Simulation summary

Compound; Symmetry; Theory; Result
LiSi (lithium silicide); I4₁/a; PBEsol; magnetization M 0.00 μ_B/atom
Li4TeO5; P-1; r2SCAN; "O₂ release energy 4.01 eV per molecule; mass of O₂ liberated in step 1 per unit mass of starting material 3.4 %"
Mn₂PN₃; Imm2; r2SCAN+rVV10; "largest atom-resolved magnetic moment 3.57 μ_B; J_s 0.00 T; energetic preference for ferromagnetism over the lowest-lying alternative ordering -542 meV per magnetic atom"
Ba₃Al₂P₄ (barium aluminum phosphide); C2/c; HSE06; calculated smallest direct gap 1.76 eV